Simulation summary

ZnGeAl (P4mm, no. 99); DFT (PBEsol); density of states within about 0.2 eV of the Fermi level 0.376 states/eV per atom; mean Fermi velocity 10.14 10⁵ m/s